Calculated properties

We ran r2SCAN on SnPb7 (space group Pmm2) (pressure: 2 GPa) and found that its density of states N(E) averaged over approximately EF ± 0.2 eV is 0.189 states/eV per atom.
We ran LDA on CoZn5O6 (space group P3m1) (remark: doubtful) and found that its density of states N(E) averaged over approximately EF ± 0.4 eV is 0.221 states/eV per atom and its spin polarisation near the Fermi level is -84.89 %.
We ran PET-MAD-S 1.6 (machine-learned potential) on Na2Li2TeSe3 (space group P3m1) (pressure: 0.5 GPa) and found that its average volume per atom is 23 Å³/atom.
When NbWS2Se2 (space group P-6m2) is calculated with GFN1-xTB (tight binding), the average volume per atom is 17 Å³/atom.